Relaxed structures from a DFT study of interstitial O at the Σ3 (112)[1-10] symmetric tilt grain boundary in diamond-cubic Si

They can include metastable forms and reference structures, such as a clean host or a free molecule. Learned potentials proposed many of the starting structures, and made any amorphous part.

A periodic cell (OSi224), relaxed in r2SCAN:
225
Lattice="11.549 9.4297 0 -3.8497 9.4297 0 0 0 31.8957" pbc="T T T"
Si -2.773 10.255 0.075
Si 0.867 10.252 0.071
Si 4.927 10.256 0.077
Si 8.567 10.252 0.07
Si 2.895 11.469 0.437
Si 10.594 11.47 0.434
Si -0.951 11.705 0.486
Si 6.749 11.706 0.485
Si 0.905 6.33 1.67
Si 4.891 6.33 1.67
Si -2.176 8.623 1.704
Si 0.277 8.625 1.714
Si 5.529 8.623 1.702
Si 7.978 8.625 1.711
Si 4.756 15.759 1.67
Si 8.74 15.76 1.666
Si -0.954 3.006 2.656
Si 2.903 3.192 2.677
Si 2.9 5.59 2.725
Si 2.899 12.436 2.659
Si 6.753 12.625 2.675
Si 6.75 15.022 2.724
Si -0.954 5.386 2.765
Si 2.898 14.816 2.768
Si 1.001 2.35 3.793
Si -2.797 9.425 3.841
Si 4.914 9.426 3.838
Si 0.949 11.78 3.809
Si 4.856 11.782 3.796
Si 8.646 11.78 3.808
Si 0.895 9.424 3.863
Si 8.589 9.425 3.861
Si 2.921 8.653 4.864
Si 10.603 8.656 4.874
Si -0.954 6.242 4.976
Si 6.749 6.242 4.981
Si 2.906 6.297 4.963
Si 6.753 15.73 4.963
Si -0.963 8.612 5.055
Si 6.74 8.612 5.065
Si 0.98 3.141 6
Si 0.975 12.566 6.022
Si 4.839 12.575 6.003
Si 8.669 12.568 6.02
Si 0.985 5.491 6.072
Si 4.818 5.49 6.089
Si 4.839 14.926 6.079
Si 8.664 14.922 6.087
Si -0.941 2.369 7.104
Si 2.948 9.435 7.115
Si 10.614 9.439 7.13
Si -0.957 11.778 7.112
Si 2.92 11.795 7.101
Si 6.746 11.777 7.123
Si -0.965 9.419 7.25
Si 6.741 9.418 7.265
Si 1.029 8.632 8.21
Si 0.986 6.284 8.29
Si 4.825 6.272 8.317
Si -2.908 8.628 8.339
Si 8.709 8.639 8.281
Si 4.842 15.719 8.3
Si 8.668 15.707 8.314
Si 4.813 8.622 8.367
Si -0.938 3.168 9.307
Si 2.889 3.154 9.312
Si 2.934 12.592 9.305
Si 6.744 12.578 9.328
Si -0.941 5.533 9.431
Si 2.893 5.516 9.437
Si 6.77 5.527 9.429
Si 6.748 14.943 9.448
Si 0.996 11.78 10.316
Si 0.967 2.317 10.378
Si 1.054 9.436 10.388
Si 4.831 11.727 10.394
Si 8.688 11.778 10.358
Si 8.711 9.433 10.492
Si -2.9 9.414 10.582
Si 4.834 9.393 10.632
Si -0.846 8.725 11.545
Si 2.869 6.323 11.68
Si 6.795 6.33 11.674
Si -0.922 6.357 11.671
Si 2.845 8.687 11.738
Si 6.844 8.691 11.736
Si 6.727 15.747 11.693
Si 10.549 8.682 11.767
Si 1.005 12.676 12.442
Si 8.688 12.658 12.492
Si 0.955 3.064 12.559
Si 4.833 12.455 12.582
Si 0.959 5.421 12.727
Si 4.836 5.557 12.696
Si 4.828 14.816 12.73
Si 8.685 14.987 12.731
Si 2.978 2.53 13.639
Si -0.245 9.701 13.612
Si 2.827 11.88 13.695
Si 6.834 11.873 13.703
Si 10.529 11.869 13.715
Si 2.193 9.594 13.877
Si 7.449 9.583 13.91
Si 9.923 9.574 13.928
O -1.109 8.834 14.701
Si 0.949 5.285 15.072
Si 4.811 5.45 15.052
Si 4.813 14.713 15.07
Si 8.657 14.858 15.091
Si -1.011 4.025 15.482
Si 2.933 4.046 15.46
Si 2.837 13.469 15.462
Si 6.78 13.453 15.472
Si 2.728 8.615 16.016
Si 6.824 8.62 16.02
Si 10.464 8.597 16.055
Si -0.969 8.457 16.295
Si 8.634 7.157 16.446
Si 4.785 7.412 16.379
Si 0.958 7.118 16.501
Si 8.563 16.72 16.55
Si -1.044 3.098 17.636
Si 2.934 3.11 17.619
Si 2.799 12.537 17.614
Si 6.784 12.526 17.628
Si -0.297 10.245 17.714
Si 2.157 10.242 17.668
Si 7.415 10.233 17.68
Si 9.869 10.232 17.682
Si 4.793 6.437 18.61
Si 4.785 15.67 18.644
Si 0.947 3.83 18.698
Si 4.795 4.054 18.716
Si 0.955 6.221 18.686
Si 4.789 13.271 18.683
Si 8.61 15.79 18.73
Si 8.64 13.431 18.76
Si -0.955 7.075 19.798
Si 2.853 7.087 19.779
Si 6.74 7.086 19.773
Si 2.794 9.443 19.81
Si 6.804 9.441 19.838
Si 10.494 9.432 19.826
Si 6.663 16.505 19.811
Si -0.891 9.438 19.867
Si 0.938 0.777 20.872
Si 0.95 3.132 20.939
Si 4.789 10.214 20.855
Si 0.953 12.629 20.935
Si 4.794 12.571 20.927
Si 8.661 10.238 21.047
Si 0.971 10.257 21.043
Si 8.651 12.601 20.968
Si 2.869 3.949 22.042
Si -0.968 6.302 22.012
Si 2.877 6.301 21.985
Si 6.726 6.306 21.993
Si 6.711 13.372 22.049
Si 6.704 15.724 22.009
Si -0.964 3.946 22.06
Si 2.883 13.382 22.051
Si 0.965 7.098 23.096
Si 4.794 7.082 23.087
Si 8.647 7.09 23.11
Si -2.919 9.437 23.133
Si 4.781 9.443 23.122
Si 8.638 16.507 23.09
Si 8.669 9.447 23.248
Si 0.978 9.459 23.243
Si -0.993 10.244 24.246
Si 6.702 10.242 24.249
Si -0.964 3.173 24.288
Si 2.874 3.164 24.263
Si 2.904 10.258 24.349
Si 2.884 12.607 24.282
Si 6.718 12.591 24.269
Si 10.598 10.254 24.351
Si 0.972 6.301 25.297
Si 4.79 6.296 25.292
Si 4.812 15.726 25.308
Si 8.638 15.724 25.295
Si 0.966 3.936 25.406
Si 4.795 3.929 25.396
Si 4.811 13.363 25.41
Si 8.643 13.357 25.397
Si -0.971 7.116 26.313
Si 6.723 7.115 26.323
Si 2.884 7.156 26.364
Si 6.73 16.584 26.364
Si -0.984 9.457 26.453
Si 6.712 9.457 26.455
Si 2.893 9.488 26.611
Si 10.59 9.486 26.612
Si 0.992 3.131 27.645
Si 0.927 12.559 27.638
Si 4.839 12.559 27.649
Si 8.626 12.558 27.639
Si -2.821 10.197 27.729
Si 0.882 10.195 27.702
Si 4.877 10.196 27.733
Si 8.58 10.195 27.703
Si -0.965 6.234 28.44
Si 6.731 6.233 28.447
Si 2.887 6.424 28.546
Si 6.735 15.853 28.546
Si -0.966 3.915 28.658
Si 2.887 4.065 28.681
Si 2.882 13.344 28.662
Si 6.735 13.494 28.68
Si -2.811 7 29.665
Si 0.884 6.997 29.662
Si 4.887 6.999 29.671
Si 4.733 16.427 29.665
Si -2.191 9.287 29.871
Si 0.273 9.287 29.861
Si 5.507 9.286 29.874
Si 7.971 9.286 29.862
Si -0.959 3.999 31.006
Si 2.891 4.152 31.016
Si 2.89 13.428 31.009
Si 6.741 13.582 31.014
Si 0.92 5.399 31.417
Si 4.862 5.397 31.421
Si 4.77 14.828 31.418
Si 8.712 14.828 31.416
